Simulation summary

Task: estimate the r2SCAN+rVV10 result for the band of the skeletal bend at CH bonded to two C and Hf (the lower in wavenumber of 2 such; 4 modes per cell) at the reacting site after the step O-Hf(C5H5)2Cl* + H2O → O-Hf(C5H5)2(OH)* + HCl (earlier: HfCp2Cl2 binds at O-H and loses Cl as HCl) on hydroxylated (101) face of α-cristobalite SiO2 with 4.9 OH nm⁻² present as single silanols (1.6 nm² cell) (remark: not checked against measurements; the product may have lower forms).
Answer: integrated IR absorption intensity per cell, polarised along the surface normal 1.3 km/mol